Computed values

Crystal	Case	Theory	Remark	Highest stable q [e]	Lower limit of the stable charge-state range [e]
monoclinic hafnium oxide	In–H defect pair (In$_\text{Hf}$–H$_\text{i}$)	HSE06 hybrid DFT	shallow levels aren't counted	1	-2